bixbyite Y2O3, Ti_Y, charge +2, spin 1/2, on the Y site with 6 O at a mean 2.28 Å, about C1 symmetry, nucleus: O with 3 Y at 2.25 to 2.36 Å, with the most spin | r2SCAN on HSE06 geometries (remark: in a test radical the isotropic part was over 25% off the all-electron value) | ¹⁷O Fermi contact term -83.4 MHz | anisotropic ¹⁷O hyperfine coupling constant b (A∥ = a + 2b) -108 MHz
m-HfO2, Li_i-Si_Hf complex, charge 0, spin 1/2, about C1 symmetry, nucleus: O with 1 Si at 1.67 Å and 2 Hf at 2.14 to 2.15 Å, 1.67 Å from the atom with the most spin | r2SCAN on HSE06 geometries (remark: this charge is never the stable one; in a test radical the isotropic part was over 25% off the all-electron value) | ¹⁷O Fermi contact term -29.9 MHz | anisotropic ¹⁷O hyperfine coupling constant b (A∥ = a + 2b) -8.73 MHz
α-quartz GeO2 (P3121, no. 152), Si_Ge-F_O complex, charge 0, spin 1/2, about C1 symmetry, nucleus: O with 2 Ge at 1.74 to 1.75 Å, 3.37 Å from the atom with the most spin | r2SCAN on HSE06 geometries (remark: this charge is never the stable one; in a test radical the isotropic part was over 25% off the all-electron value) | ¹⁷O Fermi contact term -10.2 MHz | anisotropic ¹⁷O hyperfine coupling constant b (A∥ = a + 2b) -0.69 MHz
sapphire (Al2O3), Y_Al-Mg_Al complex, charge +1, spin 1, about C1 symmetry, nucleus: O with 2 Al at 1.91 to 1.93 Å, 1 Mg at 2.00 Å, 1 Y at 2.12 Å and 1 O at 2.16 Å, 2.62 Å from the atom with the most spin | r2SCAN on HSE06 geometries (remark: in a test radical the isotropic part was over 25% off the all-electron value) | ¹⁷O Fermi contact term -41.0 MHz | anisotropic ¹⁷O hyperfine coupling constant b (A∥ = a + 2b) -25.7 MHz
HfZrO4 (Pc, no. 7), v_O-La_Hf complex, polar orthorhombic phase, Hf and Zr in alternate (001) planes, charge 0, spin 1/2, on the O site with 2 Hf and 1 Zr at a mean 2.11 Å, about C1 symmetry, nucleus: O with 2 Hf at 2.03 to 2.24 Å and 1 Zr at 2.15 Å, 4.02 Å from the atom with the most spin | PBEsol on HSE06 geometries | ¹⁷O Fermi contact term -5.90 MHz | anisotropic ¹⁷O hyperfine coupling constant b (A∥ = a + 2b) -1.65 MHz | oxygen-17 quadrupole coupling constant (QCC) 1.45 MHz | net spin within the atom's Voronoi cell 0.033 electrons
quartz (SiO2) (P3221, no. 154), Hf_Si-Al_Si complex, charge 0, spin 1/2, about C1 symmetry, nucleus: O with 1 Al at 1.79 Å and 1 Hf at 2.01 Å, with the most spin | PBEsol on HSE06 geometries (remark: HSE06, which gave the structure, may spread the hole too far) | ¹⁷O Fermi contact term -23.5 MHz | anisotropic ¹⁷O hyperfine coupling constant b (A∥ = a + 2b) -74.5 MHz | oxygen-17 quadrupole coupling constant (QCC) -8.44 MHz | net spin within the atom's Voronoi cell 0.509 electrons
monoclinic ZrO2 (P21/c, no. 14), H_i-Sc_Zr complex, charge +1, spin 1/2, about C1 symmetry, nucleus: O with 1 H at 1.85 Å, 2 Zr at 2.07 to 2.20 Å and 1 Sc at 2.11 Å, 2.68 Å from the atom with the most spin | PBEsol on HSE06 geometries (remark: a lower, rearranged state exists) | ¹⁷O Fermi contact term -10.7 MHz | anisotropic ¹⁷O hyperfine coupling constant b (A∥ = a + 2b) -17.5 MHz | oxygen-17 quadrupole coupling constant (QCC) -1.56 MHz | net spin within the atom's Voronoi cell 0.115 electrons
A-type La2O3, N_O-Al_La complex, charge 0, spin 1/2, on the O site with 6 La at a mean 2.73 Å, about Cs symmetry, nucleus: O with 1 Al at 1.80 Å and 3 La at 2.55 to 2.66 Å, 3.2 Å from the atom with the most spin, mean of 2 alike | PBEsol on HSE06 geometries (remark: this charge is never the stable one) | ¹⁷O Fermi contact term -3.68 MHz | anisotropic ¹⁷O hyperfine coupling constant b (A∥ = a + 2b) -3.98 MHz | oxygen-17 quadrupole coupling constant (QCC) -1.32 MHz | net spin within the atom's Voronoi cell 0.026 electrons
MgO (Fm-3m), Re on Mg's site, charge +3, spin 1, about D4h symmetry, nucleus: O with 1 Re at 1.95 Å and 5 Mg at 2.18 to 2.34 Å, 1.95 Å from the atom with the most spin, mean of 4 alike | r2SCAN on HSE06 geometries (remark: in a test radical the isotropic part was over 25% off the all-electron value) | ¹⁷O Fermi contact term -5.03 MHz | anisotropic ¹⁷O hyperfine coupling constant b (A∥ = a + 2b) -6.43 MHz
wurtzite ZnO, Rh_Zn, charge +1, spin 1, about C3v symmetry, nucleus: O with 3 Zn at 2.01 Å and 1 Rh at 2.07 Å, 2.07 Å from the atom with the most spin | PBEsol on HSE06 geometries | ¹⁷O Fermi contact term -1.06 MHz | anisotropic ¹⁷O hyperfine coupling constant b (A∥ = a + 2b) 1.05 MHz | oxygen-17 quadrupole coupling constant (QCC) -3.11 MHz | net spin within the atom's Voronoi cell 0.007 electrons
hafnon (HfSiO4), Y_Hf-Y_Hf complex, charge 0, spin 1, about C2h symmetry, nucleus: O with 1 Si at 1.59 Å, 1 Hf at 2.10 Å and 1 Y at 2.36 Å, 2.49 Å from the atom with the most spin, mean of 2 alike | DD-PBE0 on HSE06 geometries | ¹⁷O Fermi contact term -0.12 MHz | anisotropic ¹⁷O hyperfine coupling constant b (A∥ = a + 2b) -1.89 MHz | oxygen-17 quadrupole coupling constant (QCC) -3.16 MHz | net spin within the atom's Voronoi cell 0.021 electrons
beta-Ga2O3 (C2/m, no. 12), O_i-Zr_Ga complex, charge 0, spin 1/2, on the Ga site with 6 O at a mean 2.00 Å, about C1 symmetry, nucleus: O with 3 Ga at 1.81 to 1.97 Å, 4.41 Å from the atom with the most spin | r2SCAN on HSE06 geometries (remark: this charge is never the stable one; in a test radical the isotropic part was over 25% off the all-electron value) | ¹⁷O Fermi contact term -16.4 MHz | anisotropic ¹⁷O hyperfine coupling constant b (A∥ = a + 2b) -5.46 MHz